{"compound": "4H-SiC (P63mc) with Cd on 1.56% of the C sites (7.6×10²⁰ cm⁻³)", "system": "periodic array of neutral dopants, site beside 4 Si (hexagonal), at the undoped r2SCAN lattice, site symmetry 3m, no spin-orbit coupling", "method": "r²SCAN", "remark": "not checked against measurements", "computed mean energy of the second-lowest minority-spin Cd p level in the gap (above the valence band edge) [eV]": 2.44, "computed bottom of the second-lowest minority-spin Cd p level in the gap (above the valence band edge) [eV]": 2.18, "computed top of the second-lowest minority-spin Cd p level in the gap (above the valence band edge) [eV]": 2.66, "filling of the second-lowest minority-spin Cd p level in the gap [%]": 0.0, "share on Cd of the second-lowest minority-spin Cd p level in the gap [%]": 28}